missing C atom near the SiO2/4H-SiC(11-20) interface, at a depth of 2.3 Å in the 4H-SiC from interface 1, site bound to 4 Si | DFT (r2SCAN) (remark: one site in one model; one charge is only metastable; the carrier is trapped on other atoms nearby; involves a charge that breaks a bond of the interface's own; the same calculation in HSE06 missed its lab check) | Et − Ev (+2/+1), 4H-SiC: -0.36 eV